compound & space group & system & functional & result \\
\hline
MnFeCo & I4mm & -2% uniaxial strain along [100] & GGA-PBEsol & magnetic moment 2.09 Bohr magnetons per atom \\
Ba2Fe4P3Br3 & Amm2 & - & GGA-PBEsol & longest center-to-vertex distance in the P coordination polyhedron 2.313 Å \\
GaAl2As3 & Imm2, #44 & - & DFT-LDA & frequency of the lowest Γ-point optical mode (negative values denote imaginary frequencies) 82.48 cm^-1 \\
Nb2Ru3Co3 & P-4m2, #115 & - & GGA-PBEsol & cell length a 3.741 Å; lattice parameter c 7.408 Å; ρ 10.66 g cm⁻³; mean nearest-neighbor separation 2.611 Å; shortest bond length from Nb to its first coordination sphere 2.600 Å; longest center-to-vertex distance in the Nb coordination polyhedron 2.666 Å \\